Computed values

Compound; Space group; System; Theory; Electron work function [eV]
(11-20) RuTaGe surface; P-6m2; 4.3 Å thick film; GAM; 4.29
(11-20) Hf4C2SiGe surface; P-6m2; 4.9 Å thick film; HSE03; 3.28
(010) Ba4TeI4 surface; C2/m; 9.7 Å thick film; WC; 1.67
(11-20) NiTe surface; R3m; 5.2 Å thick film; r2SCAN meta-GGA; 4.65